{"compound": "C11b NbSi₂ (100) surface", "space_group": "I4/mmm", "system": "t_film = 6.6 Å", "method": "DFT-r2SCAN", "E_surf [J/m^2]": 2.34}
{"compound": "IrCo₂ (100) surface", "space_group": "Immm", "system": "t_film = 6.4 Å", "method": "PW91", "remark": "doubtful", "calculated band gap [eV]": 0.00}
{"compound": "CdO", "space_group": "Fm3̄m", "system": "neutral Vac_O, Cd-rich case, periodic cell with 32 atoms", "method": "DFT (LDA)", "remark": "doubtful: it includes the strain energy of another functional's geometry", "E_form [eV]": 0.77}
{"compound": "Pt₂AgZn (110) surface", "space_group": "P4/mmm", "system": "t_film = 8.1 Å", "method": "DFT-PBEsol", "work function [eV]": 5.01}